- bare Ir(111), surface Ir atom (bonded to 9 Ir, and to Si of the adsorbate; 0.1 Å above the adsorbate-free surface's top heavy atom; one of 2 alike) beside the adsorbed product of the step SiMe3* → SiMe2* + Me* (earlier: SiMe3(NMe2) dissociates at its bond to NMe2), coverage 0.98 per nm²: r2SCAN ΔSCF on r2SCAN+rVV10 geometries (remark: its lab check passed, but had no case like this; the product may have lower forms) core-level Ir 4f7/2 binding energy (from the Fermi level, calibrated to one measured line) 60.38 eV, core-level Ir 4f7/2 binding-energy shift (relative to the substrate's own line) -0.43 eV, initial-state part of the Ir 4f7/2 shift (relative to the substrate's own line) -0.55 eV, final-state (screening) part of the Ir 4f7/2 shift (relative to the substrate's own line) 0.12 eV